DFT results

At the r2SCAN level, In substituting for Zn in CaZn2GaAl (I-4m2) (1 in 10) shows a ΔE<sub>sub</sub> of 0.21 eV. At the PBEsol level, Cu incorporated on the Hg sublattice in Hg<sub>3</sub>AsS<sub>4</sub>Br (#186) (1 out of 12) shows a ΔE<sub>sub</sub> of 0.79 eV. At the PBEsol level, Sn incorporated on the Nb sublattice (site 2 of 2) in Ti<sub>2</sub>WNb<sub>2</sub>C<sub>5</sub> (#160) (1 out of 8) shows a ΔE<sub>sub</sub> of 5.81 eV. At the r2SCAN+D3(BJ) level, Se incorporated on the N sublattice in Hf<sub>5</sub>BN<sub>4</sub> (#87) (1 out of 12) shows a ΔE<sub>sub</sub> of 4.22 eV. At the r2SCAN level, V substituting for U in Ba2UZnO6 (Fm-3m) (1 in 4) shows a ΔE<sub>sub</sub> of 5.36 eV. At the TM level, Mo substituting for Ta in TaIrSi (Pnma) (1 in 8) (remark: doubtful: it includes the strain energy of another functional's geometry) shows a ΔE<sub>sub</sub> of 0.90 eV. According to HSE06, S incorporated on the O sublattice (2-fold site) in IrCu<sub>2</sub>O<sub>5</sub> (#15) (1 out of 30) (remark: doubtful: it includes the strain energy of another functional's geometry) has a ΔE<sub>sub</sub> of 1.75 eV. At the PBEsol level, Se substituting for P (site 1 of 3) in In3Ga2P5 (C2) (1 in 15) shows a ΔE<sub>sub</sub> of 0.51 eV. At the mBEEF level, Ta incorporated on the Zr sublattice in ZrNb<sub>2</sub>CN<sub>2</sub> (#164) (1 out of 4) (remark: doubtful: it includes the strain energy of another functional's geometry) shows a ΔE<sub>sub</sub> of 2.15 eV. According to mBEEF, Fe incorporated on the Mn sublattice in TiMnO<sub>4</sub> (#119) (1 out of 5) (remark: doubtful: it includes the strain energy of another functional's geometry) has a ΔE<sub>sub</sub> of 2.33 eV. According to r2SCAN, Cs incorporated on the K sublattice in perovskite KTaO<sub>3</sub> (1 out of 8) (remark: doubtful) has a ΔE<sub>sub</sub> of 1.66 eV. At the r2SCAN+SOC level, Ti incorporated on the Sc sublattice (next to 10 Cu and 8 Ni) in Sc<sub>2</sub>Ni<sub>5</sub>Cu<sub>5</sub> (#47) (1 out of 4) shows a ΔE<sub>sub</sub> of 1.47 eV. At the LDA level, O incorporated on the N sublattice (next to 6 Mo) in Ti<sub>2</sub>Mo<sub>6</sub>CN<sub>3</sub> (#5) (1 out of 9) (remark: doubtful: it includes the strain energy of another functional's geometry) shows a ΔE<sub>sub</sub> of -0.59 eV. At the SevenNet-0 (machine-learned potential) level, Sn incorporated on the In sublattice in Hf<sub>2</sub>Nb<sub>2</sub>In (#139) (1 out of 5) (remark: doubtful: it relaxed to a cell whose proportions differ from the given one's by over 8%) shows a ΔE<sub>sub</sub> of -0.29 eV. At the HSE06 level, Nb substituting for Ta (site 2 of 4) in Ta4WC2N3 (P3m1) (1 in 16) (remark: doubtful: it includes the strain energy of another functional's geometry) shows a ΔE<sub>sub</sub> of 0.03 eV. At the PBEsol level, Lu incorporated on the Nb sublattice in A15 Nb<sub>3</sub>Au (1 out of 24) shows a ΔE<sub>sub</sub> of -0.01 eV. At the PBEsol level, Ir incorporated on the Pt sublattice (4-fold site) in Ba<sub>2</sub>Pt<sub>3</sub>AuGa<sub>4</sub> (#115) (1 out of 12) shows a ΔE<sub>sub</sub> of 1.01 eV. According to PBEsol, Ir substituting for Al in C11b Cr2Al (I4/mmm) (1 in 9) has a ΔE<sub>sub</sub> of 0.37 eV. According to HSE06, Ag substituting for Mo in TiTa2Mo6 (P-31m) (1 in 18) has a ΔE<sub>sub</sub> of 2.53 eV. According to HSE06, Al incorporated on the Sn sublattice in Sn<sub>2</sub>GeTe<sub>4</sub> (#2) (1 out of 10) has a ΔE<sub>sub</sub> of -0.56 eV. According to r2SCAN+rVV10, Ni incorporated on the Ir sublattice in Ir<sub>3</sub>In<sub>7</sub> (#229) (1 out of 12) has a ΔE<sub>sub</sub> of -0.06 eV. At the r2SCAN level, Ca incorporated on the Pt sublattice in cooperite (PtS) (1 out of 16) shows a ΔE<sub>sub</sub> of -2.39 eV. According to r2SCAN, Ga incorporated on the Ru sublattice in orthorhombic RuB<sub>2</sub> (1 out of 8) has a ΔE<sub>sub</sub> of 3.49 eV. According to PET-OMat-S (machine-learned potential), Se incorporated on the P sublattice in wurtzite-derived Mg<sub>2</sub>PN<sub>3</sub> (1 out of 6) has a ΔE<sub>sub</sub> of 6.09 eV. According to PBEsol, Se incorporated on the Cl sublattice in CsMgTlCl<sub>6</sub> (#149) (1 out of 18) has a ΔE<sub>sub</sub> of 2.58 eV. At the r2SCAN level, N incorporated on the F sublattice in Sr<sub>5</sub>Pb<sub>3</sub>F (#69) (1 out of 4) shows a ΔE<sub>sub</sub> of 6.10 eV. At the PBEsol level, Si incorporated on the P sublattice (site 5 of 6) in Ga<sub>4</sub>P<sub>3</sub>As (#6) (1 out of 12) shows a ΔE<sub>sub</sub> of 1.63 eV. At the r2SCAN level, Ga incorporated on the Sn sublattice in Mg<sub>8</sub>SiSn<sub>3</sub> (#221) (1 out of 6) shows a ΔE<sub>sub</sub> of 0.50 eV. At the rMS-RPBEl level, Pt incorporated on the Ni sublattice (12-fold site) in CeNi<sub>9</sub>Si<sub>2</sub> (#141) (1 out of 18) (remark: doubtful: it includes the strain energy of another functional's geometry) shows a ΔE<sub>sub</sub> of -0.68 eV. According to r2SCAN, Mo incorporated on the Ti sublattice in Ti<sub>3</sub>IrPdIn<sub>3</sub> (#174) (1 out of 9) has a ΔE<sub>sub</sub> of 1.64 eV. According to r2SCAN+rVV10, Al incorporated on the Sn sublattice in PbSnS<sub>2</sub> (#166) (1 out of 7) has a ΔE<sub>sub</sub> of -0.52 eV. At the PBEsol level, Pt incorporated on the Ag sublattice (next to 5 Ag, 4 Sc and 1 Ti) in ScTiAg<sub>4</sub> (#123) (1 out of 16) shows a ΔE<sub>sub</sub> of -1.53 eV.